r²SCAN+rVV10 predicts that the orthorhombic AgPSe (100) surface (Pnma, No. 62) has a surface energy of 0.36 J/m2.

r2SCAN gives the orthorhombic LiFeSiO4 (010) surface (C222_1, No. 20) a surface energy of 1.09 J/m2.

r2SCAN predicts that the cubic PaNiSn (111) surface (F-43m, No. 216) has a surface energy of 1.64 J/m2.

r2SCAN gives the orthorhombic Cs2NiAs2 (100) surface (Cmcm, No. 63) (no spin) a surface energy of 0.32 J/m2.

r2SCAN gives the rhombohedral Sc2Fe9Ga4Si2 (01-12) surface (R-3m, No. 166) a surface energy of 1.90 J/m2.

r²SCAN+rVV10 gives the (10-1) surface of Na3VH6 (P21/c) (remark: perhaps lowered by a distortion) a surface energy of 0.46 J/m2.

r²SCAN+rVV10 predicts that the monoclinic CdSnSb2 (011) surface (P2_1/c, No. 14) has a surface energy of 0.35 J/m2.

r2SCAN predicts that the tetragonal HfTe (114) surface (I4_1md, No. 109) has a surface energy of 1.10 J/m2.

r2SCAN gives the cubic KCo3Os4O12 (310) surface (Im-3, No. 204) a surface energy of 1.17 J/m2.

r²SCAN+U+rVV10 predicts that the tetragonal NaCu2VO4 (101) surface (I-42m, No. 121) has a surface energy of 0.69 J/m2.

r2SCAN gives the orthorhombic ScRe2CoB3 (131) surface (Cmcm, No. 63) a surface energy of 2.59 J/m2.

r2SCAN predicts that the orthorhombic WMnB (111) surface (Fmmm, No. 69) has a surface energy of 2.62 J/m2.

r2SCAN gives the cubic Mn22PdB6 (111) surface (Fm-3m, No. 225) a surface energy of 2.01 J/m2.

r²SCAN+rVV10 gives the tetragonal lanthanum oxyselenide (105) surface (I4/mmm, No. 139) a surface energy of 0.97 J/m2.

r2SCAN gives the trigonal ScTi3Co3Pd9 (10-11) surface (P-3m1, No. 164) a surface energy of 1.89 J/m2.

r2SCAN predicts that the (102) surface of Ba4Mn2TiSnO11 (P42/mmc) (remark: may be polar) has a surface energy of 1.02 J/m2.